Calculated properties

At the DFT-LDA level, an ultrathin sheet of rucklidgeite (Bi2PbTe4) (R-3m, rhombohedral) (thickness 1 layer) shows an E_vac − E_CBM of 4.50 eV.